First-principles data

Formula; Case; Theory; Remark; Shortest bond from adsorbate Mo to surface Mo [Å]; Shortest bond from adsorbate Cl to surface Mo [Å]; Shortest bond from adsorbate O to surface Mo [Å]; Longest Mo-Cl bond length within the adsorbate [Å]; Mo-O bond length within the adsorbate [Å]
MoOCl4 adsorbed on Mo(321) already carrying 10.8 NH adsorbates per square nanometre; simulation cell of 1.11 nm² in the surface plane; rev-vdW-DF2; "the layer rearranges into a higher form than its reference, and a lower one may exist; a pose with a barely broken bond is lower; an adsorbed state may be short-lived"; 2.62; 2.50; 2.06; 2.69; 2.03